At the r²SCAN level, intermetallic Sc2VCo3 [P63/mmc] shows a wavelength (dip in reflectance) of 740 nm and a reflectance (dip in reflectance) of 56 %.
At the r²SCAN level, Mn [Im-3m] shows a wavelength (dip in reflectance) of 400 nm and a reflectance (dip in reflectance) of 29 %.